Simulation summary

monoclinic Sc6S5 in C2/m; DFT-PBEsol; formation energy -1.86 eV per atom